First-principles data

r2SCAN predicts that YNi6P4 (P-6m2) has a formation energy per atom of -0.71 eV atom⁻¹. r2SCAN predicts that ScCr6Ge6 (Amm2) has an average Bader charge of Sc of 1.57 e, an average Bader charge of Cr of 0.49 e and an average Bader charge of Ge of -0.75 e. r2SCAN+rVV10 gives C2H6O2 (P212121) an average volume of carbon atoms by Bader partitioning of 7.3 Å^3, an average volume of hydrogen atoms by Bader partitioning of 4.8 Å^3 and an average volume of oxygen atoms by Bader partitioning of 15.2 Å^3. r2SCAN predicts that Ag5AuTe3 (C2/c) has a computed bandgap of 0.00 eV. r2SCAN gives 9R-BaRuO3 an energy separation to the next valence band of the same spin of 0.00 eV. r2SCAN predicts that Pt2CuIn (P4/mmm) has a modulus of rigidity (G) of 68.3 GPa, a Young modulus of 183 GPa, a Poisson's coefficient ν of 0.34, a calculated density of 15.3 g/cm³, a bulk modulus (K) of 190 GPa and a universal anisotropy of 0.46. r2SCAN + spin-orbit coupling gives NbO2I (Pnma) a spin splitting ΔE_VB of 0.00 meV, a valence-band spin-splitting constant of 0.00 eV Å, a conduction-electron spin splitting of 0.00 meV and a SOC-induced spin-splitting parameter α (conduction band) of 0.00 eV Å. r2SCAN+rVV10 gives Rb3InPu3S8 (R-3m) a density of states at the Fermi energy of 0.55 per eV per atom. r2SCAN gives TmCoGa5 (P4/mmm) a number of electrons in occupied 5d states per Tm atom of 2.6, a band center ε_5d − E_F of occupied Tm states of -3.15 eV, a number of electrons in occupied 3d states per Co atom of 8.0, a band center ε_3d − E_F of occupied Co states of -1.86 eV, a number of electrons in occupied 4s states per Ga atom of 1.0 and a band center ε_4s − E_F of occupied Ga states of -6.71 eV. r2SCAN+U gives FeTiF6 (Immm) a calculated density of 2.98 g/cm³. HSE06 predicts that AgNb3O8 (Cm) has a computed bandgap of 3.21 eV. r2SCAN predicts that Sc4Ni2RhCu (R-3m) has an ε″ (interband, 3 eV) of 7.9 and an ε″ (interband, 5 eV) of 9.5. r2SCAN gives La6Ga2Sn (Immm) a DOS at E_F with SOC of 0.80 per eV per atom. r2SCAN gives Nb4Mo3Mn (P4/mmm) a resistivity–mean free path product along the worst axis of 29.5 ×10⁻¹⁶ Ω m². r2SCAN+rVV10 predicts that Ba2Ni2Zn (R-3m) has an electron count per formula unit in the interstitial region of 0.07. r2SCAN+U shifted to the HSE06 gap gives RbFeRu2O8 (C2/m) a computed excess of the optical onset over the energy gap of 0.10 eV, a photon energy at which the direct absorption coefficient reaches 10 μm⁻¹ of 2.36 eV, a direct absorption coefficient at 589 nm of 5.2 per μm and an ideal solar conversion efficiency of a 0.5 micron thick PV cell without phonon-assisted absorption of 23.6 %. r2SCAN gives YIrCu4 (F-43m) an ε″ (interband, 0.5 eV) of 83, an ε″ (interband, 0.75 eV) of 43, an ε″ (interband, 1 eV) of 16, an ε″ (interband, 1.25 eV) of 27, an ε″ (interband, 1.5 eV) of 55 and an ε″ (interband, 2 eV) of 17. r2SCAN + spin-orbit coupling gives Fr2NaRh3F12 (R-3m) a spin splitting ΔE_VB of 0.00 meV, a valence-band spin-splitting constant of 0.00 eV Å, a conduction-electron spin splitting of 0.00 meV and a SOC-induced spin-splitting parameter α (conduction band) of 0.00 eV Å. r2SCAN predicts that TaCo4Cu (F-43m) has a modulus of rigidity (G) of 61.8 GPa, a Young modulus of 168 GPa, a Poisson's coefficient ν of 0.36, a calculated density of 11 g/cm³, a bulk modulus (K) of 202 GPa and a universal anisotropy of 0.34. r2SCAN predicts that YZr2 (Cmcm) has a shortest Zr–Zr bond length of 3.15 angstrom and a shortest Y–Y bond length of 3.34 angstrom. r2SCAN+U+rVV10 predicts that V3OF11 (P2_1) has a magnetization M of 0.00 μB per atom. r2SCAN+U+rVV10 predicts that CsK2MnBr5 (I4/mcm) has a K quadrupolar coupling magnitude of 1.91 MHz, a highest K NQR frequency of 0.958 MHz, a manganese electric field gradient (V_zz) of -2.09 ×10²¹ V/m², an EFG asymmetry (Mn) of 0.00, a Mn quadrupolar coupling magnitude of 16.7 MHz and a highest Mn NQR frequency of 5.00 MHz. r2SCAN gives BaZn2 (C2/c) a C11 of 49.1 GPa, a C12 of 24.4 GPa, a C13 of 29.4 GPa, a C22 of 41.8 GPa, a C23 of 23.5 GPa and a C33 of 41.0 GPa. r2SCAN + spin-orbit coupling gives Cs3CaZn2F9 (P-3m1) a spin splitting ΔE_VB of 0.00 meV, a valence-band spin-splitting constant of 0.00 eV Å, a conduction-electron spin splitting of 0.00 meV and a SOC-induced spin-splitting parameter α (conduction band) of 0.00 eV Å.